| formula | space group | system | method | remark | result |
|---|---|---|---|---|---|
| NH3 adsorbed on Mo(321) precovered with 2.7 CH2CHCH2 per nm² | - | 1.11 nm² cell | rev-vdW-DF2 | this method missed its lab check on clean surfaces | E_ad (negative = bound) -0.84 eV; shift in adsorption energy vs. the clean surface (positive if weaker) 0.35 eV |
| aqueous-phase scission of the germanium–oxygen bond in Ge(OGeH3)2(OH)-OGeH3 (a molecular model for GeO2) by the F⁻ ion | - | microsolvated by 3 extra waters, 1 mol/L etchant, associative route | ωB97M-V/C-PCM//B3LYP-D4 | this method missed its lab check | G(reactant complex) − G(separated reactants) at 25 °C 20.1 kJ mol⁻¹; G(TS1) − G(separated reactants) for Ge–F formation at 25 °C 28.3 kJ mol⁻¹; free-energy difference at 25 °C (first intermediate, an adduct, minus separated reactants) 1.6 kJ mol⁻¹; G_rel of the 2nd TS (2 H transfers, T = 25 °C, zero at isolated reactants) 62.9 kJ mol⁻¹; G_rel of intermediate 2 (adduct, 25 °C, reference: reactants at infinite separation) 62.8 kJ mol⁻¹; Gibbs energy ΔG at 25 °C of the third intermediate (an adduct) referenced to infinitely separated reactants 60.3 kJ mol⁻¹ |
| wurtzite AlN | - | Ge_Al-C_N associate, charge -1, spin 1/2, about Cs symmetry, nucleus: Al with 4 N at 1.88 to 1.90 Å, 5.23 Å from the atom with the most spin, mean of 2 alike | HSE06 | this charge is never the stable one; the isotropic part lacks core polarization | smallest-magnitude principal value of the ²⁷Al hyperfine tensor 11.0 MHz; ²⁷Al principal hyperfine constant A_ii (middle in magnitude) 11.1 MHz; principal ²⁷Al hyperfine coupling of largest magnitude 12.4 MHz |
| TS1 (aqueous Si–O cleavage by H2F3⁻, Si(OSiH3)(OH)F-OSiH3 cluster model of SiO2) | - | 3 further explicit waters, etchant at 1 mol/L, associative path; at this point: Si-F forms | ωB97M-V/SMD//B3LYP-D4 | - | bond order (Wiberg) of the Si–O linkage to the departing fragment 0.74; partial charge on the central Si from IAO population analysis 1.96 e; IAO-derived partial atomic charge on the O being displaced -1.01 e; WBI(Si–F, forming) 0.19 |
| zinc-blende AlAs | - | V_As-Be_Al associate, charge -1, Cs symmetry, local vibrational mode: the 3rd highest of 3, in a phonon gap | r2SCAN | - | proportion of the vibrational mode's kinetic energy localised on the beryllium of the defect 0.79; displacement angle θ relative to ⟨111⟩ (defect Be) 0 deg |
| amorphous In-Zn-O with In:Zn = 1:3 | - | O atom (bonded to 2 In and 2 Zn; to 1 In and 3 Zn without the defect; 2.81 Å from the defect) at an O vacancy holding one H (charge -1; as H on metal; the missing O was bonded to 1 In and 3 Zn; nearest metals Zn at 1.9 Å, Zn at 2.1 Å, Zn at 2.1 Å, In at 2.2 Å and Zn at 3.1 Å) | r2SCAN | such values missed their lab check; a learned potential made the glass; it may ionize in a larger cell; metals trap two of the electrons, and in HSE06 such forms are almost never as stable as charge +1 | ¹⁷O quadrupolar coupling constant C_Q -3.08 MHz; η_Q 0.45 |
| In-Ga-Zn oxide (amorphous, 2:1:2 metal atomic ratio) | - | O atom (neighbours Zn at 1.86 Å (which has 4 O), Zn at 1.92 Å (4 O), In at 1.99 Å (4 O); 2.61 Å from the defect) at interstitial H (charge -1; as H on metal; nearest metals Zn at 1.7 Å, Zn at 1.8 Å, In at 3.0 Å, Ga at 3.0 Å and In at 3.2 Å) | HSE06 ΔSCF on r2SCAN geometries | not checked against measurements; a learned potential made the glass; usually not the lowest form at this charge; without the cell's charged background, about 0.2 eV higher per unit of positive charge | O 1s binding energy relative to the average for oxygen in the defect-free film -0.12 eV |
| a Ga vacancy near the interface of SiO2 on the polar faces of Al0.25Ga0.75N | - | 1.2 Å into the Al0.25Ga0.75N from interface 2, the N face, (000-1), of Al0.25Ga0.75N against SiO2, at a site bonded to 4 N, Fermi level at the VBM of Al0.25Ga0.75N, against α-Ga | HISS | one site in one model; includes a wider rearrangement of the stack; not converged with the cell's size; a hybrid's energy for a metal is a doubtful reference; not checked against measurements | formation energy for a defect charge of +2 1.65 eV; formation energy for a defect charge of +1 3.85 eV; formation energy for a defect charge of 0 6.35 eV |
| O-vacancy defect in a-In-Al-Zn-O of metal composition In:Al:Zn = 3:1:2 (atomic) | - | averaged over 3 O sites, each coordinated by 1 In, 1 Al and 2 Zn | HSE06 | a learned potential made the glass; probably too shallow; leaves out levels buried in the valence band; some of its traps are shallow in r2SCAN, and may ionise in a larger cell | occupied Kohn–Sham defect level relative to the CBM, q = 0 -1.26 eV |
| α-quartz SiO2(0001) with 9.7 geminal silanols per nm², after 9.7 exchanges per nm² of OH for F | - | one impact of a neutral 25 eV Ar atom, incident along the normal, aimed at a point 0.1 Å from the highest Si atom, on a line that passes 0.91 Å from F 1.3 Å above the top and 0.10 Å from Si at the top, slab at 0 K | r2SCAN molecular dynamics | the total energy wasn't well conserved; one trajectory, not a mean | final E_k(remaining atoms) at t = 414 fs 5.45 eV; final ΔE_pot (t = 414 fs) 5.46 eV; dissipated energy E_diss from damping that mimics the surrounding solid (end of run, 414 fs) 14.27 eV |
| homogeneous gas-phase protolytic reaction between ReCl5 and HI producing ReCl4I and HCl | - | - | transition-state theory with Eckart tunneling on CCSD(T)//ωB97X-D3(BJ) (ωB97X-V for some structures) | the same calculation in ωB97M-V missed its lab check on rates; strong spin-orbit coupling is left out; its basis overbinds saddles with such heavy atoms, so the barrier is probably too low | log10(k_∞/cm³ molecule⁻¹ s⁻¹) at 100 °C -15.3; log10(k_∞/cm³ molecule⁻¹ s⁻¹) at 200 °C -14.8; log10(k_∞/cm³ molecule⁻¹ s⁻¹) at 300 °C -14.4; log10(k_∞/cm³ molecule⁻¹ s⁻¹) at 400 °C -14.2 |
| monoclinic HfO2 | P2_1/c | Ti_Hf-Sn_Hf associate, charge +1, spin 1/2, about C1 symmetry, nucleus: O with 3 Hf at 2.15 to 2.24 Å and 1 Ti at 2.24 Å, 2.83 Å from the atom with the most spin | r2SCAN on HSE06 geometries | - | ¹⁷O quadrupolar coupling constant C_Q -1.66 MHz; Voronoi atomic spin population ρ 0.020 electrons |